formula & system & theory & remark & reaction energy of the ligand's uptake [eV] \\
\hline
fluorinated m-ZrO2(-111) with 18.0 F/nm² & reaction ZrH3* + F* + H2(g) → ZrH4* + HF(g) at a top Zr atom (originally bonded to 6 F; already out on the surface, 6.4 Å from its lattice site), surface: rebuilt, cell area: 1.33 nm² & HSE06-D3(BJ)//r2SCAN+rVV10 & not checked against measurements; includes a rearrangement of the surface; the surface has many rebuilt forms, and lower ones may exist; the surface is metastable, as it has a lower form & 1.91 \\
Cl-covered GaN(0001) having three Cl atoms for each four uppermost Ga & reaction Ga(CH3)* + Cl* + CH4(g) → Ga(CH3)2* + HCl(g) at a top Ga atom (originally bonded to 3 N and 2 Cl), periodic surface cell, 1.05 nm² in area & RPBE//r2SCAN+rVV10 & not checked against measurements; a state may be metastable; the polar slab has an unscreened field & 3.13 \\
amorphous HfOF2 (a-HfOF2) & reaction Hf(acac)* + F* + Sn(acac)2(g) → Hf(acac)2* + SnF(acac)(g) at a top Hf atom (originally bonded to 6 F), periodic surface cell, 1.39 nm² in area & RPBE//r2SCAN+rVV10 & not checked against measurements; a state may be metastable; one site of one small amorphous model & 0.54 \\
β-ZrF4 (-111) surface & reaction Zr(C2H5)3* + F* + Zn(C2H5)2(g) → Zr(C2H5)4* + ZnF(C2H5)(g) at a top Zr atom (originally bonded to 6 F), periodic surface cell, 1.80 nm² in area & HSE06-D3(BJ)//r2SCAN+rVV10 & not checked against measurements & 1.45 \\